We ran rev-vdW-DF2 on the reaction SiCH3* + H* → CH4* + Si* on Si-terminated C54-TiSi2(111) and found that its transition-state C–Si bond length for the bond being broken is 2.16 Å, its C···H distance in the TS geometry (bond making) is 1.37 Å, its absolute value of the transition-state imaginary frequency, frozen slab is 1331 cm-1, its net Bader charge of the adsorbate at the transition state is -0.21 e and its ZPE correction to the forward barrier is -0.09 eV.

We ran r2SCAN+rVV10 on a free-standing (110) film of 8 cation layers cut from monoclinic (P21/c) ZrO2 (with 2 H2O taken up on each face per 39 Å² cell) (remark: not checked against measurements) and found that its mean bond distance from surface O to its 3 nearest-neighbor cations is 2.11 Å, its mean Bader charge qB of μ_3-O at the surface is -1.31 e, its mean metal–ligand bond length of surface OH species attached to 1 metal centre is 2.10 Å, its mean net Bader charge of OH attached to 1 cation at the surface is -0.71 e, its average metal–OH bond length of surface μ_2-OH is 2.20 Å and its Bader group charge averaged over surface OH species with 2-fold cation coordination is -0.71 e.